rev-vdW-DF2 gives Sc in place of one Si atom in the top plane of the Si/Ti-terminated C54-TiSi2(131) surface (axes a < b < c) (remark: this method missed its lab check on pure metals) a Sc-for-Si substitution energy vs. solid scandium and silicon of 0.58 eV and a segregation energy relative to the equivalent site 4.6 Å below the surface (negative if this site is favored) of -0.39 eV.
HSE06 predicts that Mo on In's site next to interstitial F in bixbyite In2O3 in Ia-3 (charge +1, spin 1/2, on the In site with 6 O at a mean 2.19 Å, about C1 symmetry, nucleus: Mo with 6 O at 1.85 to 2.18 Å and 1 F at 2.07 Å, part of the defect and with the most spin) has a local spin population from Voronoi analysis of 0.830 electrons, a net s-electron spin within the atom's projector augmented-wave sphere of 0.003 electrons, a p-projected spin magnetization within the atom's PAW sphere of 0.001 electrons, an atomic d spin population ρd (PAW sphere) of 0.767 electrons and a Nf↑ − Nf↓ in the atom's PAW sphere of 0.001 electrons.
HSE06 on r2SCAN geometries predicts that an O atom (bonded to 4 Zn; 3.42 Å from the defect) at an O vacancy holding one H (charge -1; as H on metal; the missing O was bonded to 1 Ga and 3 Zn; nearest metals Ga at 1.7 Å, Zn at 1.8 Å, Zn at 2.3 Å, Zn at 2.6 Å and Zn at 3.1 Å) in a-Ga-Zn-O (cation ratio Ga:Zn = 1:5) (remark: such values missed their lab check; a learned potential made the glass; it may ionize in a larger cell; metals trap two of the electrons, and in HSE06 such forms are almost never as stable as charge +1) has a ¹⁷O NMR quadrupolar coupling parameter C_Q of -1.65 MHz.
r2SCAN+rVV10//rev-vdW-DF2 gives the reaction CHCN* → CH* + CN* on Al-terminated NiAl(100) (remark: the same calculation in rev-vdW-DF2 missed its lab check) a forward activation barrier from the adsorbed reactant of 1.94 eV.
CCSD(T)//ωB97X-D3(BJ) predicts that the gas-phase ligand exchange TaHF4 + BH3 → TaH2F3 + BH2F (remark: not checked against measurements) has a heat of reaction ΔH at 298 K of 40.3 kJ mol⁻¹.
binary-encounter-Bethe (BEB) theory on G0W0 levels//ωB97X-D3(BJ) predicts that gaseous Ru(CO)2(PH3) (name: dicarbonyl(phosphine)ruthenium) (remark: not checked against measurements) has an electron-impact ionisation rate coefficient for Maxwellian electrons at kT = 2 eV of 1.6e-15 m³/s, an electron-impact ionisation rate coefficient for Maxwellian electrons at kT = 3 eV of 7.9e-15 m³/s, an electron-impact ionisation rate coefficient for Maxwellian electrons at kT = 5 eV of 3.6e-14 m³/s and an electron-impact ionisation rate coefficient for Maxwellian electrons at kT = 10 eV of 1.5e-13 m³/s.
rev-vdW-DF2 gives SiMe2(NMe2)2 adsorbed on bare TiN(111), ending in Ti (coverage 1.08 per nm², reacted: split into SiC4H10N (on Ti), 2 × H (on Ti) and C2H6N (on Ti), 1 Si-N and 2 C-H bonds opened) (remark: the same calculation in r2SCAN+rVV10 missed its lab check; other products may be lower) a reactive adsorption energy from the gas (negative if exothermic) of -6.17 eV.
ωB97X-D3(BJ) gives the transition state for conversion of TaHF₄ and H₂ into TaH₂F₃ and HF by homogeneous vapor-phase protonolysis (singlet path) a d(Ta–F) of the breaking bond of 2.24 Å, a Mayer bond order (MBO) of the Ta–F bond being broken of 0.37, a breaking H-H bond distance of 1.19 Å, a Mayer bond order of the scissile H–H bond of 0.25, a length of the forming Ta–H bond of 1.88 Å and a forming-bond Ta-H Mayer BO of 0.69.
r2SCAN with semicore states gives a Zn atom (bonded to 4 O at 1.89 to 1.99 Å) in amorphous phase of In-Ga-Zn-O with 10:1:1 cation stoichiometry (defect-free, quenched sample 7) (remark: such values missed their lab check; a learned potential made the glass) a nuclear quadrupole coupling constant C_Q of ⁶⁷Zn of 31.1 MHz.
RPBE//rev-vdW-DF2 gives Mo(acac)3* → Mo(CH₃C(O)CC(CH₃)O)(acac)2* + H* on Si-modified Mo(110) (Si coverage 11.4 nm⁻²) (1.75 nm² cell, acac: acetylacetonate) (remark: the clean surface was searched harder than the layer; it binds differently on the clean surface) a coverage-induced shift of the transition-state energy from its clean-surface value, both relative to the gas phase of 3.11 eV.
LAK on r2SCAN geometries predicts that the 102 O atoms in amorphous phase of In-Ga-Zn-O with 1:4:1 cation stoichiometry (defect-free, quenched sample 4) (remark: such values missed their lab check; a learned potential made the glass) has a ¹⁷O C_Q magnitude averaged over all sites of 4.17 MHz, a mean abs(C_Q) of ¹⁷O (75 sites, O–metal CN = 3) of 4.70 MHz and a mean abs(C_Q) of ¹⁷O (26 sites, O–metal CN = 4) of 2.69 MHz.
PBEsol on HSE06 geometries predicts that Hf-site Ta neighboring O-site N (Ta(Hf)–N(O)) in monoclinic hafnium oxide in P2₁/c (charge +1, spin 1/2, on the O site with 3 Hf at a mean 2.08 Å, about C1 symmetry, nucleus: Hf with 6 O at 2.03 to 2.24 Å and 1 N at 2.22 Å, 2.22 Å from the atom with the most spin) (remark: this charge is never the stable one) has a local spin population from Voronoi analysis of -0.005 electrons.
r2SCAN predicts that an As dangling bond with one As, one Ga and one In back-bond, its As atom replaced by Se, near the interface of Al₂O₃ on As-terminated In₀.₅Ga₀.₅As(001) (0.9 Å into the In0.5Ga0.5As from interface 1, the upper As-terminated (001) face of In0.5Ga0.5As against Al2O3) (remark: one site in one model; not checked against measurements) has a passivation reaction energy (negative if exothermic) exchanging atoms with trigonal Se and grey As (Fermi level at mid-gap of In0.5Ga0.5As) of -0.99 eV.
RPBE-D3//r2SCAN+rVV10 predicts that EtSH adsorbed on bare anatase TiO2(001) (coverage 0.78 per nm², intact) (remark: not checked against measurements; the real surface's reconstruction is left out; the surface is metastable, as it has a lower form; at best metastable, as a reacted form is lower in r2SCAN+rVV10; a bond of the surface opens) has an E_slab+ads − E_slab − E_ads,free of -1.03 eV.
B3LYP-D4/C-PCM predicts that the aqueous cleavage of the Si-N bond of SiF3-NHSiH3 (a cluster model of silicon nitride) by H3PO4 (2 further explicit waters, etchant at 1 mol/L, associative path) (remark: this method missed its lab check; rough, as its top isn't a saddle; ωB97M-V's Si-N barriers are far below those from measured etch rates) has a free-energy increase ΔG at 25 °C between the two states identified by ωB97M-V as setting the barrier of 38.8 kJ mol⁻¹.
PBEsol on HSE06 geometries gives C on O's site next to S on O's site in alpha-quartz SiO2 in P3221 (charge +1, spin 1/2, about C1 symmetry, nucleus: Si with 3 O at 1.61 Å and 1 C at 1.86 Å, 1.86 Å from the atom with the most spin) a local spin population from Voronoi analysis of 0.008 electrons.